At the PET-MAD-S 1.6 (machine-learned potential) level, the Nb_Sc defect (site 2 of 2) in Sc8GeAs5 in I-4 (1 of 16 replaced) shows a substitutional energy of 1.39 eV.